Computed values

We ran r²SCAN+rVV10 on trigonal SiO2(10-10) covered by PdF4(100) and found that its shortest interfacial contact distance is 1.60 angstrom.
We ran r²SCAN with HSE06 band edges on Na on Hf's site in Na5Hf2F13 in C2/m (in the growth that favours it most) and found that its defect formation enthalpy with the Fermi energy at midgap is 0.86 eV.
We ran r²SCAN with HSE06 band edges on a substitutional Cl impurity at the O site (ClO) in dimagnesium silicate in No. 36 (Wyckoff position 4a at (0, 0.45, 0.98), chemical potentials most favourable to the defect) (remark: further charges may be stable) and found that its defect formation enthalpy with the Fermi energy at midgap is 2.78 eV.
We ran r²SCAN+rVV10 with HSE06 band edges on TaSb2(20-1)/ZnAs(001) (remark: this method failed a lab check: a barrier's change between two metals on one substrate) and found that its n-type barrier height is 0.70 eV and its p-type barrier height is 0.20 eV.
When Ba2ScO4 in No. 139 is calculated with HSE06 hybrid DFT, the calculated Eg is 0.25 eV.
When valence-band holes in Y3ScS6 in No. 11 is calculated with r²SCAN + spin-orbit coupling, the Seebeck coefficient (1e+21 cm⁻³ doping, 300 K) is 8 uV/K.
We ran r2SCAN meta-GGA on RbMn(CN)3 in No. 14 and found that its asymptotic Curie temperature is -26 K.
When antisite Cu on the Tb sublattice in Tb<sub>3</sub>CuSiSe<sub>7</sub> in P6<sub>3</sub>, #173 is calculated with HSE06 hybrid DFT (remark: further charges may be stable; 4f levels left out), the acceptor level (0/-1) above Ev is 0.34 eV.
We ran r²SCAN+U+rVV10 on manganese disulfate in No. 2 and found that its S–O nearest-neighbor distance is 1.41 angstrom and its Mn–O nearest-neighbor distance is 1.87 angstrom.
We ran r2SCAN meta-GGA on Gd2CF2 in No. 164 and found that its root mean square atomic displacement (Gd, ∥ c, 298 K) is 0.065 angstrom, its √⟨u_⊥c²⟩ of Gd at 298 K is 0.067 angstrom, its root mean square atomic displacement (C, ∥ c, 298 K) is 0.082 angstrom, its √⟨u_⊥c²⟩ of C at 298 K is 0.078 angstrom, its root mean square atomic displacement (F, ∥ c, 298 K) is 0.087 angstrom and its √⟨u_⊥c²⟩ of F at 298 K is 0.089 angstrom.
When interstitial H in Ca2Ti3O8 in C2/m is calculated with DD-RSH-CAM (remark: further charges may be stable), the acceptor level (0/-1) above Ev is 5.85 eV and the acceptor level (0/-1) below Ec is 0.01 eV.
We ran r2SCAN meta-GGA on Ti5NbAl4 in P4/mmm (remark: elastically unstable) and found that its elastic tensor component C11 is 116 GPa.
We ran r2SCAN meta-GGA on K6Si2O7 in No. 14 (300 K) and found that its κ_lat is 1.1 W/m-K, its isotopically pure lattice thermal conductivity is 1.1 W/m-K, its polycrystalline lattice thermal conductivity (100 nm grain size) is 0.98 W/m-K, its lattice thermal diffusivity αL is 0.55 mm²/s and its mode-heat-capacity-weighted average anharmonic linewidth as a percentage of frequency is 5.5.
When LaCoZn in No. 12 is calculated with r2SCAN meta-GGA, the magnon velocity (minimum) is 27 km/s.
We ran r²SCAN+rVV10 on the AlInAs2(001) [zincblende (100)]/CdSnAs2(100) heterointerface, fit 4 (remark: not checked against measurements) and found that its VBM of AlInAs2 relative to CdSnAs2 is -0.20 eV.
When Al on Hf's site in BaHfF6 in Cmme (in the growth that favours it most) is calculated with r²SCAN with HSE06 band edges (remark: further charges may be stable), the charge-state 0 formation energy (EF at the VB maximum) is 1.41 eV and the charge-state -1 formation energy (EF at the VB maximum) is 4.71 eV.